compound & case & functional & remark & metastable transition level (7+/6+) above E$_{v}$ [eV] \\
\hline
m-hafnium oxide & complex formed by S incorporated on the O sublattice and an interstitial H atom & r²SCAN & S_O–H_i(+7) is lower with its parts further apart; S_O–H_i(+7) may not be converged; a level of S_O–H_i may be missing & 0.49 \\